Experiment gives Si (α) a band gap of 1.1 eV. When Si in C2/m is calculated with r2SCANh, the computed band gap is 1.27 eV.
We ran LDA on BaPdAgBiSb in Pma2, orthorhombic (6 GPa) and found that its near-Fermi-level density of states (DOS, window half-width ≈ 0.4 eV) is 0.372 states/eV per atom.
We ran r2SCAN on MgZn6Se5Te2 in R3m, rhombohedral (ε_biax = -0.8% in the (0001) plane) and found that its lattice strain perpendicular to the (0001) planes is 0.482 %.
When TaMoO5 in P4/nmm, tetragonal is calculated with AM05, the volume is 13.9 Å3/atom.
We ran rev-vdW-DF2 on TaW3Te8 in P-6m2, hexagonal (remark: doubtful) and found that its near-Fermi-level density of states (DOS, window half-width ≈ 0.4 eV) is 0.321 states/eV per atom.
When InSnS3 in C2/m, monoclinic (in the unit cell of InGeS3) is calculated with rev-vdW-DF2, the computed band gap is 0.71 eV.
When BaMg2Au3 in P4/mmm, tetragonal is calculated with r2SCAN (remark: doubtful), the near-Fermi-level density of states (DOS, window half-width ≈ 0.2 eV) is 0.404 states/eV per atom.
We ran r2SCAN on CaTeO3 in P2_1/c, monoclinic and found that its average of the 7 shortest interatomic distances from the Ca site is 2.491 Å.